Computed values

Formula, Space group, Theory, Imaginary part of the interband dielectric function at 3 eV, Imaginary part of the interband dielectric function at 5 eV
LaYRhZn, F-43m, r2SCAN meta-GGA, 15, 8.3
Pd6GeSb2, P-62m, r2SCAN meta-GGA, 11, 6.7